How well do first-principles methods describe NdRhIn (P-62m)?

Density: experiment: 9.1 g/cm³ (Fe2P type) | calculated: r2SCAN meta-GGA 8.95 g/cm³